Computed values

r2SCAN run on Ag2CuAl (P4mm, No. 99) finished: lattice constant a = 2.997 Å, lattice constant c = 6.738 Å, density = 8.404 g/cm³, mean distance to the nearest neighbour = 2.615 Å
r2SCAN run on NaK3ZrSe4 (P-43m, No. 215) finished: electron effective mass = 0.92 m_e